According to GGA-PBE, the point defect Ni_Cu (next to 8 Al and 6 Cu) in Al8Cu6IrRu in No. 65 (Ni doping level: 16.7%) has a N(E) within ~0.4 eV of EF of 0.222 states/eV per atom.
At the GGA-PBEsol level, the neutral point defect Ta_Al (next to 8 Al, 3 Nb and 1 Ta) in Al6NbTa in No. 12 (periodic cell with 24 atoms) shows an avg. 1NN radial relaxation around the defect (+ outward, − inward) of -0.004 Å and a largest displacement of a host atom of 0.048 Å.
According to HSE06@PBE, a layered α-lithium aluminum oxide(11-20) slab (film thickness 4.2 Å) has an ionization potential of 6.6 eV.
At the DFT-LDA level, a neutral Zr vacancy in PbZrTe3 in R3m (35-atom cell) shows a N(E) within ~0.4 eV of EF of 0.368 states/eV per atom.